NbAg3Br2Cl6 (space group C2/m) was studied in r2SCAN+rVV10, where its unsigned quadrupole coupling constant (QCC) of Br equals 154 MHz and its highest ν_NQR(Br) equals 83.2 MHz.
Within r2SCAN, AgIrSc4 (space group F-43m) is found to have a volume per atom of 21 A^3/atom.
Within r2SCAN, SnLa2O2S3 (space group Pnma) is found to have a hole effective mass along c of 1.1 m_e, an effective mass of holes in the a direction of 1.3 m_e and a m*h,b of 1.6 m_e.
Within r2SCAN, PtCaGe (space group Pnma) is found to have a calculated band gap including spin-orbit coupling of 0.00 eV.
Within r2SCAN, MgAg4Zn8 (space group Pmm2) is found to have a ρλ product along the least favorable axis of 15.4 ×10⁻¹⁶ Ω m².
Within r2SCAN+rVV10, Sb-121 Moessbauer spectrometry of CaBa2Sb2 (space group Ibam) is found to have a Sb isomer shift δ (vs. InSb) of 1.26 mm/s, a Sb Mössbauer quadrupole coupling constant e²qQ of -1.49 mm/s, a principal component of the electric field gradient at the antimony site of 3.40 ×10²¹ V/m² and a η of the EFG at Sb of 0.90.
Within r2SCAN, Sr2SiO4 (space group Fddd) is found to have an effective mass of electrons along the crystallographic b axis of 0.41 m_e, an electron effective mass along the a axis of 0.43 m_e and an electron effective mass along c of 0.50 m_e.
Within r2SCAN, Nb2TiGe2 (space group P4/mbm) (remark: metallic, and in good metals electrons carry most of the heat) is found to have a bulk/shear modulus ratio of 1.63, a speed of sound (longitudinal) of 6.47 km s⁻¹, a sound velocity vT (shear mode) of 3.76 km s⁻¹, an average sound velocity of 4.17 km s⁻¹, a Debye temperature (ΘD) of 489 K and a minimal lattice thermal conductivity (k_min) of 1.2 W/m-K.
Within r2SCAN, Al5WTi6 (space group Cmmm) is found to have a density of states at the Fermi energy of 0.86 per eV per atom.
PdIr2Rh3 (space group P4/mmm) was studied in r2SCAN, where its enthalpy of formation equals 0.0 eV/atom.
Within r2SCAN, Pt5ZrSi (space group P4/mmm) is found to have a C_abs/V of a small sphere in water (400–700 nm) of 7.8 μm²/μm³ and a C_abs/V of a small sphere in water (700–1350 nm) of 2.0 μm²/μm³.
Within r2SCAN, SnZn2Ir4Mg (space group P4/mmm) is found to have a real permittivity ε′ at 633 nm of 1.2 and an optical dielectric constant (imaginary part, 633 nm) of 15.
Within r2SCAN, Ga2PtMgCa (space group Imm2) is found to have an absorptive part of the interband relative permittivity at 0.5 eV of 62, an absorptive part of the interband relative permittivity at 0.75 eV of 30, an absorptive part of the interband relative permittivity at 1 eV of 19, an absorptive part of the interband relative permittivity at 1.25 eV of 20, an absorptive part of the interband relative permittivity at 1.5 eV of 21 and an absorptive part of the interband relative permittivity at 2 eV of 15.
Within r2SCAN, AuCeGeH (space group P4/nmm) is found to have a Fermi-level DOS including spin-orbit effects of 0.64 per eV per atom.
maxwellite (NaFeAsO4F) was studied in r2SCAN+U, where its valence-band hole effective mass at an angle of 8° to the reciprocal axis a* equals 1.8 m_e, its m*h,b equals 4.0 m_e and its mh at 8° to [001] equals 5.9 m_e.
Within r2SCAN+U, CoCu2YRa2O7 (space group Pmmm) is found to have a maximum spin moment within an atomic sphere of 1.69 μ_B.